Calculated properties

crystal & system & theory & remark & internuclear distance of the chlorine-molybdenum bond [Å] & perpendicular height above the outermost heavy atom of the adsorbate-free substrate [Å] \\
\hline
CoSi$_2$(111) without adsorbates, its outer trilayer consisting of one Co plane between two Si planes & Cl atom (in Cl2MoO; bonded to Mo) of reacted MoOCl4 (split into Cl2MoO (on Co and Si), Cl (on Si) and Cl (on Co and Si)), θ = 0.91 nm⁻² & r²SCAN+rVV10 & other products may be lower & 2.29 & 3.2 \\
Ge(111) with a full monolayer of H, one bound to each top Ge atom & Cl atom (in ClMoO2; bonded to Mo) of the adsorbed product of the step Ge-H* + MoO2Cl2 → Ge-MoO2Cl* + HCl, θ = 0.80 nm⁻² & r²SCAN+rVV10 & the product may have lower forms & 2.26 & 3.5 \\